First-principles data

Within r²SCAN+rVV10, Hg$_2$Cd$_3$Cl$_{10}$(0001) surface (R-3m) is found to have an E$_{vac}$ − E$_{VBM}$ of 8.33 eV.